DFT results

Formula & Symmetry & System & Theory & Remark & Result \\
\hline
ordered CdSe$_{0.125}$S$_{0.125}$Te$_{0.75}$ & Pm, no. 6 & - & vdW-DF2 & doubtful: it includes the strain energy of another functional's geometry & mixing energy relative to Cd$_{4}$STe$_{3}$ and Cd$_{4}$SeTe$_{3}$ in the R3m structure -0.550 meV/atom \\
Ni-Zn compound NiZn$_{13}$ & C2/m, no. 12 & (100) surface plane, 10.4 Å slab & HISS & - & calculated bandgap 0.0 eV \\
InGa7PSb7 & Cm & neutral Sb interstitial, 32-atom cell & HSE06 & - & calculated ε(lowest unoccupied) − ε(highest occupied) 0.000 eV \\
InSb$_{2}$Se$_{3}$ & P-3m1, no. 164 & Pb dopant on a Sb site (Pb$_\text{Sb}$) (3-fold site), on 1 of 12 sublattice sites & r2SCAN+D3(BJ) & - & ΔE$_{sub}$ 0.4 eV \\